Task: estimate the r2SCAN result for S adatom on fcc Cu(110), one per surface cell (108 Å² surface cell).
Answer: mean Cu-S bond length between added atoms and substrate 2.37 Å